First-principles data

crystal, symmetry, system, theory, remark, largest spin moment on one atom [μB]
Li4MoO5, "P-1, triclinic", "H atom occupying an O lattice site (site 2 of 5), 1 out of 20", BEEF-vdW, "doubtful: differences from other cells or methods may come from unequal k-meshes, smearings or other settings", 0.755
Mg2CuTeO6, P1, -, r²SCAN, -, 0.697